cobalt metal (Co) (P63/mmc, No. 194), free-standing wire, 0.56 nm across and running along [10-10],, 10 atoms per unit cell, T = 300 K, transport along the wire axis by RPBE on rescaled PBEsol geometries (remark: not checked against measurements; a lower magnetic state may have been missed) -> ballistic conductance Gb 3.94 G₀, ballistic conductance per unit area 1.20 ×10¹⁵ S/m², ballistic conductance per area normalized to the bulk value 1.15, conductivity relative to bulk at the same constant relaxation time 1.31, majority-spin fraction of the ballistic conductance 62 %
elemental rhodium (Rh) (Fm-3m, No. 225), free-standing wire, 0.83 nm across and running along [100],, 15 atoms per unit cell, T = 300 K, transport along the wire axis by RPBE on rescaled r2SCAN geometries (remark: not checked against measurements; functionals differ widely on its moments) -> ballistic conductance for a Fermi level shift of -0.2 eV 7.31 G₀, ballistic conductance for a Fermi level shift of -0.1 eV 8.21 G₀, ballistic conductance for a Fermi level shift of +0.1 eV 6.16 G₀, ballistic conductance for a Fermi level shift of +0.2 eV 6.69 G₀